{"formula": "SrAuIn3", "sg": "I4mm", "xc": "DFT-PBEsol", "V/N [Å³/atom]": 25.7}
{"formula": "Ag2CaSiS4", "sg": "Pmn21, No. 31", "case": "-1.5% equibiaxial strain in (001)", "xc": "DFT-HSE06", "onset energy of strong light absorption (abs. coeff. 10/μm) [eV]": 4.149, "reflectance R at λ = 589 nm [%]": 16.20, "index of refraction at 589 nm": 2.347, "imaginary refractive index (589 nm)": 0.000, "index of refraction at 193 nm": 2.245, "imaginary refractive index (193 nm)": 1.331}
{"formula": "Fe6NO", "sg": "R-3", "xc": "DFT-HSE06", "density of states within about 0.2 eV of the Fermi energy [states/eV per atom]": 0.309, "spin polarization ratio near the Fermi energy [%]": -28.08, "maximum local spin moment [μB]": 3.282}
{"formula": "MgNi4Zn3", "sg": "P4/mmm", "xc": "optB86b-vdW", "ΔEf [eV atom⁻¹]": -0.25}
{"formula": "NaMg2InSe4", "sg": "Ama2, No. 40", "xc": "DFT-PBEsol", "remark": "doubtful", "orientationally averaged effective hole mass (harmonic average) [m0]": 0.868}
{"formula": "SnGe2SeTe2", "sg": "P-3m1, No. 164", "case": "+2% equibiaxial strain in (11-20)", "xc": "OFR2", "density of states within about 0.2 eV of the Fermi energy [states/eV per atom]": 0.027}
{"formula": "NpOSe", "sg": "P4/nmm", "case": "+1.6% uniaxial strain along [100]", "xc": "DFT-PBEsol", "remark": "doubtful", "density of states within about 0.2 eV of the Fermi energy [states/eV per atom]": 2.019, "spin polarization ratio near the Fermi energy [%]": 99.63}
{"formula": "Mg3TeSe2", "sg": "Immm, No. 71", "case": "+1% equibiaxial strain in (010)", "xc": "GLLB-SC", "computed Eg (direct) [eV]": 2.388}
{"formula": "MnGaSn", "sg": "I4/mmm, No. 139", "case": "alternating spin-up and spin-down (100) planes", "xc": "optB86b-vdW", "computed band gap Eg [eV]": 0.00}
{"formula": "LaCu2BiO2Se2", "sg": "Cmm2, No. 35", "case": "using the LaCu2BiO2Te2 cell parameters", "xc": "M05", "computed band gap Eg [eV]": 2.07}
{"formula": "RuPt2AgAl4", "sg": "R-3m", "xc": "DFT-r2SCAN", "theoretical density [g/cm³]": 10.27, "⟨dNN⟩ [Å]": 2.590, "unit-cell edge length a [Å]": 4.301, "unit cell dimension c [Å]": 21.42, "average Al-site bond length (8 nearest neighbors) [Å]": 2.649}
{"formula": "Mn3Co4Al", "sg": "Cmcm, No. 63", "xc": "DFT-PBEsol", "ΔEf [eV atom⁻¹]": -0.17}
{"formula": "anatase (TiO2)", "case": "+0.75% [001]/[110] shear strain", "xc": "DFT-HSE06", "electron band mass [m0]": 0.61, "measured": "unstrained TiO2 (anatase, I41/amd): electron mass 1 m_e (approximate)"}
{"formula": "ordered Mg0.25Hg0.75S", "sg": "R3m, No. 160", "case": "+1.6% equibiaxial strain in (0001)", "xc": "M06-SX", "computed band gap Eg [eV]": 1.06}
{"formula": "Ba4Hf3SnO12", "sg": "P4/mmm", "xc": "DFT-HSE06", "computed band gap Eg [eV]": 4.38}
{"formula": "ZrMoSi", "sg": "Pnma", "xc": "r2SCAN+rVV10", "V/N [Å³/atom]": 16.8}